Compound & Case & Theory & Remark & Coverage-induced shift of the transition-state energy from its clean-surface value, both relative to the gas phase [eV] \\
\hline
reaction MoH2Cp2* → MoH2(cyclo[CCHCHCHCH])(Cp)* + H* on Mo(110) precovered with 4.6 H per nm² & 1.75 nm² of surface per periodic cell & rev-vdW-DF2 & this method missed its lab check on clean surfaces' barriers; the clean surface's value is doubtful & 0.11 \\
the reaction Ru(tmm)(CO)3* → Ru(CO)3* + tmm* on Ru(0001) precovered with 7.5 H per nm² & 1.59 nm² cell, tmm: trimethylenemethane & RPBE//rev-vdW-DF2 & DFT didn't follow the whole path; the clean surface's value is doubtful & 0.27 \\